Calculated properties

Formula & System & Method & Remark & Result \\
\hline
reaction IrHF(g) → IrF(g) + H(g) & - & ωB97M-V//ωB97X-D3(BJ) & not checked against measurements; includes a large, rough spin-orbit shift; a ground state's spin is unsure & dissociation energy at 0 K 2.85 eV \\
Si(100)-(2×1):H with H–Si–Si–H dimers & C atom (in C5H6F3O2; bonded to 3 H and C) of reacted trifluoroacetylacetone (enol) (turned into C5H6F3O2 (with H from the slab, on Si)), surface coverage 0.85 nm⁻² & HSE06 ΔSCF on r2SCAN+rVV10 geometries & not checked against measurements; other products may be lower & core-level C 1s binding-energy shift (relative to C bonded to 3 H and C in gaseous Htfac) -1.77 eV \\
a-InGaZnO$_4$ cooled at a rate of 270 × 10¹² K/s & O atom (neighbours Ga at 1.84 Å (which has 4 O), Zn at 1.97 Å (4 O), In at 2.08 Å (3 O); 2.93 Å from the defect) at an O vacancy holding one H (charge -1; as H on metal; the missing O was bonded to 1 In and 3 Zn; nearest metals In at 1.6 Å, In at 1.8 Å, Zn at 2.0 Å, Zn at 3.6 Å and In at 3.9 Å) & HSE06 on r2SCAN geometries & such values missed their lab check; a learned potential made the glass; metals trap two of the electrons, and in HSE06 such forms are almost never as stable as charge +1; includes a lasting rearrangement of the glass & ¹⁷O NMR quadrupolar coupling parameter C_Q 5.24 MHz; asymmetry parameter of the nuclear quadrupole interaction 0.52 \\
gas-phase reaction WCl5(thf) → WCl5 + THF & thf: tetrahydrofuran & a collision-limit estimate on r2SCAN-D4//PBE0-D3(BJ) & not checked against measurements; spin-orbit coupling is treated only roughly & log10(k∞,max/s⁻¹) at 200 °C 8.4; log10(k∞,max/s⁻¹) at 300 °C 10.2; log10(k∞,max/s⁻¹) at 400 °C 11.4 \\